Calculated properties

compound	symmetry	system	theory	remark	result
hexagonal AuCuGa2O4	P-6m2, hexagonal	Pt substituting for Cu, 1 out of 4	r²SCAN	-	lattice parameter a 2.975 angstrom; lattice constant c 12.01 angstrom; average distance from the dopant site to its 2 nearest neighbors 1.992 angstrom; ΔV_atom/V_atom 0.435 %
β-InSe	P63/mmc	sheet, 1 layer	r²SCAN+D3(BJ)	-	hole eff. mass (directional harmonic avg.) 4.084 m_0
CrFeNi6	P4/mmm	-	r²SCAN	-	lattice parameter a 3.529 angstrom; lattice constant c 7.055 angstrom
Ca2MnBr6	C2/m	-	LDA	-	electron effective mass 2.80 m_0
monoclinic BiCaClO2	P2_1/m, monoclinic	(0 1 0) surface plane, 8.2 Å thick	HSE06	-	E_vac − E_VBM 6.5 eV
Li2MgCdAs2	P-4m2	-	r²SCAN	-	second-order elastic constant C44 38.69 GPa; Hill-averaged Poisson ratio 0.210; polycrystalline longitudinal sound velocity 4.947 km s⁻¹; polycrystalline shear wave velocity 2.996 km s⁻¹; θ_D^el 362.6 K
cubic AgCaPt4	F-43m, cubic	neutral H at an interstitial site, supercell size: 24 atoms, reference: pure elements	SCAN	doubtful: it includes the strain energy of another functional's geometry	defect formation enthalpy ΔH_f 0.2 eV
tetragonal CdMgSe4Zn2	I-42m, tetragonal	-	LDA	-	calculated largest spacing between adjacent energy levels near the Fermi level 1.135 eV; calculated energy of the lowest unoccupied state relative to the highest occupied state 1.135 eV
Br2OY2	-	neutral O vacancy defect in a sheet, cell size N_atoms = 20	PBEsol	doubtful	E_vac − E_F 4.3 eV
rhombohedral Pd3Pu2Zn	R-3m, rhombohedral	-	LDA	-	electronic DOS in a window of about ±0.4 eV centered on the Fermi energy 2.040 states/eV per atom; spin polarisation of the electronic states near the Fermi level 77.30 %; largest local spin magnetic moment μ_spin 5.034 Bohr magnetons
monoclinic CoCr3Te8	C2/m, monoclinic	-	r²SCAN	doubtful: it includes the strain energy of another functional's geometry	ΔH_f -0.3 eV atom⁻¹
monoclinic Cu4In3O8Sc	P2/m, monoclinic	P substituting for O (site 2 of 4), 1 out of 16	PBEsol	doubtful: the moment doesn't fit the electron count, so bands are partly filled on this k-mesh	calculated energy of the lowest unoccupied state relative to the highest occupied state 0.000 eV
monoclinic CaH4O6Se	C2/c, monoclinic	neutral H vacancy defect (site 1 of 2), cell size N_atoms = 24	r²SCAN	-	M_tot per cell 1 Bohr magnetons
tetragonal CrPd14Te	P4/mmm, tetragonal	neutral Cr-on-Pd antisite defect (site 2 of 5), supercell size: 32 atoms, reference: pure elements	HSE06	doubtful: it includes the strain energy of another functional's geometry	defect formation enthalpy ΔH_f -0.8 eV
tetragonal NiTi2	I4/mmm, tetragonal	(1 0 0) surface plane, 13.4 Å thick	PBEsol	-	electronic DOS in a window of about ±0.2 eV centered on the Fermi energy 1.028 states/eV per atom
trigonal Ba2CdO2S2Zn	P3m1, trigonal	-	PBEsol	-	Voigt–Reuss–Hill shear modulus 23.66 GPa; E_VRH 62.67 GPa; second-order elastic constant C11 95.95 GPa; second-order elastic constant C12 51.83 GPa; second-order elastic constant C13 42.44 GPa